| compound | space group | system | functional | result |
|---|---|---|---|---|
| Tl2HgS2 | P21/c | treated as non-magnetic | r2SCAN+rVV10 | formation enthalpy -0.32 eV atom⁻¹ |
| BeSnB2O5 | P21/c | - | DFT-r2SCAN | magnetic moment per atom 0.00 μB/atom |